Calculated properties

Interstitial H at the 1/2⟨110⟩ edge dislocation in Cu (Fm-3m) (Burgers vector 1/2⟨110⟩, line along ⟨112⟩, glide plane (111), one defect per 8.7 Å of line) was studied in PBEsol, where its distance from H to its nearest atom (in the bulk) equals 1.82 Å and its Löwdin charge of H (in the bulk) equals -0.34 e. Interstitial H at the Si core of the Lomer edge dislocation in SiC (F-43m) (Burgers vector 1/2⟨110⟩, line along ⟨110⟩, glide plane (001), core structure: 5/7 ring, one defect per 12.3 Å of line) was studied in r2SCAN (remark: the crystal between the cell's cores is strongly sheared), where its distance from H to its nearest atom (in the bulk, charge +1) equals 1.11 Å and its Löwdin charge of H (in the bulk, charge +1) equals 0.27 e.